Computed values

Compound  Symmetry  Functional  Remark  Result
monoclinic YMnSi₂  No. 11  r²SCAN  -  shear modulus μ 68.9 GPa; Young's modulus of elasticity 168 GPa; ν 0.22; D_calc 4.77 g cm⁻³; incompressibility K 98.4 GPa; universal anisotropic index 0.32
tetragonal FeRh₂Cu  No. 123  r²SCAN  -  magnetization M 0.00 μB/atom
CaB12H12  C2/c  r²SCAN  elastically unstable  elastic constant C44 8.7 GPa; elastic constant C55 16.9 GPa; elastic constant C66 -0.6 GPa; elastic constant C15 -0.6 GPa; elastic constant C25 0.6 GPa; elastic constant C35 2.1 GPa
tetragonal Ca₂CuAu₇  No. 115  r²SCAN  -  spectral width of the indefinite-permittivity range 0.00 eV; average interband ε₂ between 800 and 2500 nm 28
Hf3Co2Au  P4/mmm  r²SCAN  -  N_5d(E_F) of Hf in states/(eV·Hf atom) 0.85; N_3d(E_F) of Co in states/(eV·Co atom) 0.24; N_5d(E_F) of Au in states/(eV·Au atom) 0.16
NiCu3  Cmmm  r²SCAN  -  spectral reflectance R(λ) at 450 nm 61 %; spectral reflectance R(λ) at 550 nm 67 %; spectral reflectance R(λ) at 633 nm 70 %; spectral reflectance R(λ) at 650 nm 70 %
orthorhombic ZrTiPt  No. 74  r²SCAN  -  logarithmic volume derivative of the magnetic moment 2.43; incompressibility K 169 GPa
MgPt5Zn2  I4/mmm  r²SCAN  -  avg. Bader vol. (Mg) 5.1 Å^3; avg. Bader vol. (Pt) 18.6 Å^3; avg. Bader vol. (Zn) 9.8 Å^3
triclinic C₈H₁₂ClCu  No. 2  r2SCAN+rVV10  -  V_zz(Cu) -4.93 ×10²¹ V/m²; Cu quadrupolar asymmetry parameter η_Q 0.44; magnitude of the Cu quadrupole coupling constant 26.2 MHz; frequency of the uppermost Cu NQR line 13.5 MHz; V_zz(Cl) -8.66 ×10²¹ V/m²; Cl quadrupolar asymmetry parameter η_Q 0.16
trigonal RbKPtC₂  No. 156  HSE  -  theoretical min. direct gap 1.73 eV; theoretical E_gap with SO coupling 1.40 eV; theoretical SOC-corrected minimum direct gap 1.42 eV
tetragonal MnPa₂MoO₈  No. 119  HSE  -  largest sphere-integrated Mn moment magnitude 4.39 μ_B; largest sphere-integrated Mo moment magnitude 1.30 μ_B
orthorhombic BiCuSnS₄  No. 74  r²SCAN  -  avg. Bader vol. (Bi) 20.8 Å^3; avg. Bader vol. (Cu) 15.1 Å^3; avg. Bader vol. (Sn) 15.8 Å^3; avg. Bader vol. (S) 26.6 Å^3
Zr5Ge2Sb  I4/mcm  r²SCAN  -  average interband ε₂ between 800 and 2500 nm 28
tetragonal SrFeRhP₂  No. 119  r²SCAN  -  density of states at the Fermi energy 0.82 per eV per atom
cubic LaCeBe₂₆  No. 209  r²SCAN  -  avg. Bader vol. (La) 20.0 Å^3; avg. Bader vol. (Ce) 19.3 Å^3; avg. Bader vol. (Be) 9.2 Å^3
trigonal Y₃Sb₂Te  No. 164  r2SCAN+rVV10  -  first-neighbor distance r(Y–Sb) 3.03 Å; first-neighbor distance r(Y–Te) 3.15 Å
orthorhombic BaAu₃Al₂  No. 63  r²SCAN  -  theoretical E_gap with SO coupling 0.00 eV
tetragonal Ba₂Ag₄Au₃In  No. 115  r²SCAN  -  Ba 5p electron count per atom (filled states) 6.0; Ba 5p-band center vs. E_F (occupied states) -13.81 eV; Ag 4d electron count per atom (filled states) 9.9; Ag 4d-band center vs. E_F (occupied states) -4.74 eV; Au 5d electron count per atom (filled states) 9.8; Au 5d-band center vs. E_F (occupied states) -4.35 eV
monoclinic MgAlO(AsO₄)  No. 15  r²SCAN  -  magnitude of the Al quadrupole coupling constant 21.1 MHz; frequency of the uppermost Al NQR line 6.27 MHz; V_zz(As) 2.08 ×10²¹ V/m²; As quadrupolar asymmetry parameter η_Q 0.88; magnitude of the As quadrupole coupling constant 15.7 MHz; frequency of the uppermost As NQR line 8.79 MHz
tetragonal NaTlHgF₆  No. 102  r²SCAN  -  first-neighbor distance r(Tl–F) 2.17 Å; first-neighbor distance r(Na–F) 2.25 Å; first-neighbor distance r(Hg–F) 2.27 Å
hexagonal Ca₅Au₃  No. 193  r²SCAN  -  theoretical energy gap 0.00 eV
orthorhombic La₄Pt₃Ag  No. 25  r²SCAN  -  bulk modulus K 78 GPa
rhombohedral CoNi₂CuAl₄  No. 166  r²SCAN  metallic, and in good metals electrons carry most of the heat  Pugh's ratio B/G 1.73; longitudinal sound velocity 6.91 km/s; transverse sound velocity 3.95 km/s; average sound speed v_avg 4.39 km/s; T_Debye 571 K; lower limit of lattice thermal conductivity 1.6 W/(m K)
CoIrO4  Cmmm  r2SCAN+U  -  magnitude of m_s(Co) with SOC 2.47 μ_B; magnitude of m_s(Ir) with SOC 0.30 μ_B; total spin magnetic moment with spin-orbit coupling 2.06 μB per formula unit